Calculated properties

## HfPd [Cmcm]
r2SCAN+SOC results
volume: 18.5 Å^3/atom

## Ti₄AgC₂Sb [P-6m2, hexagonal]
r2SCAN results
volume: 14.5 Å^3/atom

## Ti2Mo2S5Te3 [P3m1], +2.25% uniaxial strain along [1-100]
rVV10 results
lowest optical-branch frequency at the BZ center (negative for an imaginary mode): 13.07 cm^-1

## HfNbMo₂N₄ [P2/m, monoclinic], same cell size and shape as HfZrMo₂N₄
AM05 results
density of states N(E) averaged over approximately E_F ± 0.2 eV: 0.428 states/eV per atom

## Mg₂AgGaSe₄ [I-42m, tetragonal], +2.25% [100]/[001] shear strain
r2SCAN results
ε_s: 8.0

## TiPd₂ [I4/mmm, tetragonal]
r2SCAN results
lowest optical-branch frequency at the BZ center (negative for an imaginary mode): 137.5 cm^-1

## Sc2Cu2Zn [Immm]
HISS results
calculated electronic band gap: 0.00 eV

## LuTaN₂O [Fmm2, orthorhombic]
PBEsol results
volume: 12.0 Å^3/atom

## Li2TaBiO6 [R3], +1.5% biaxial strain in the (0001) plane
PBEsol results
ε_s: 33.8

## CoSbS₄ [C2/m, monoclinic]
HSE06 results
calculated lowest direct bandgap: 1.582 eV

## ordered Ba₀.₅Ca₀.₅As [P-6m2, hexagonal], -1% strain applied along the [1-100] axis
HSE06 results
calculated lowest direct bandgap: 1.073 eV
strain energy per atom: 0.598 meV atom⁻¹
uniaxial stress (+ tensile, − compressive): -0.604 GPa

## RbSi [P3m1, trigonal]
vdW-DF results
remark: doubtful
⟨v_F⟩: 3.320 10⁵ m/s

## ordered Hf₀.₇₅Ti₀.₂₅RhBi [P-43m, cubic]
AM05 results
bulk modulus: 140 GPa

## ordered Sr₂AsCl₀.₅Br₀.₅ [P2/m, monoclinic]
HSE06 results
calculated lowest direct bandgap: 2.052 eV

## B19 VPt [Pmma, orthorhombic], -0.8% strain applied along the [010] axis
PBEsol results
density of states N(E) averaged over approximately E_F ± 0.2 eV: 0.956 states/eV per atom
⟨v_F⟩: 3.225 10⁵ m/s
strain energy per atom: 1.469 meV atom⁻¹
uniaxial stress (+ tensile, − compressive): -4.262 GPa

## MgHf2 [C2/m]
mBEEF results
density of states N(E) averaged over approximately E_F ± 0.4 eV: 0.601 states/eV per atom

## In2AlGaSe4 [P1], +0.8% biaxial strain in the (001) plane
r2SCAN results
remark: doubtful: this method may have relaxed the cell to another structure than the given one
lowest optical-branch frequency at the BZ center (negative for an imaginary mode): 22.84 cm^-1

## Sc4In2AlN7 [R3m]
r2SCAN results
cell parameter a: 3.180 Å
length of lattice vector c: 54.17 Å
ρ: 5.611 g cm⁻³
average nearest-neighbor distance: 2.223 Å

## La₃AuN₃ [P4/mmm, tetragonal]
r2SCAN+SOC results
density of states N(E) averaged over approximately E_F ± 0.2 eV: 0.246 states/eV per atom

## CaCu₂ [Imma, orthorhombic]
PBEsol results
formation enthalpy: -0.08 eV/atom

## Zn₄Mg₂Se₄TeS [Cm, monoclinic]
PBEsol results
calculated lowest direct bandgap: 0.759 eV

## Mg2CoZn2Ag [C2/m]
PET-OMat-S (machine-learned potential) results
volume: 16.3 Å^3/atom

## IrCo₂AlGa₂ [I4mm, tetragonal]
HSE06 results
magnetic moment per atom: 0.35 μB per atom

## BaCaTiSnO₆ [F-43m, cubic]
HSE06+BSE results
binding energy of the lowest Q = 0 exciton: 0.811 eV
BSE refractive index at 589 nm: 2.233